Simulation summary

Hf4NiSi in P4/mcc, Cu substituting for Ni, 1 in 4 / r2SCAN+rVV10 (remark: doubtful: it includes the strain energy of another functional's geometry) / ΔE_sub 0.71 eV
wolframite-type MgWO4 in P2/c, #13, Cu_Mg center, 1 out of 4 / HSE06 / ΔE_sub 4.96 eV
PdNi4Cu3 in P2/c, #13, Zn_Cu center (site 1 of 2), 1 out of 12 / r2SCAN / ΔE_sub -0.60 eV
Y6PAs5 in C2/m, #12, Zr_Y center (site 1 of 2), 1 out of 18 / MACE-MPA-0 (machine-learned potential) / ΔE_sub 0.80 eV
Ru2NiAg in Cmmm, In substituting for Ag, 1 in 9 / rev-vdW-DF2 (remark: doubtful: it includes the strain energy of another functional's geometry) / ΔE_sub -0.57 eV
cubic CdTe, Pt_Cd center, 1 out of 16 / r2SCAN (remark: doubtful) / ΔE_sub 2.19 eV
TiMoC2 in R-3m, #166, Nb_Mo center, 1 out of 7 / WC (remark: doubtful: it includes the strain energy of another functional's geometry) / ΔE_sub -1.09 eV
quartz-type GeO2, W_Ge center, 1 out of 9 / HSE06 / ΔE_sub 1.76 eV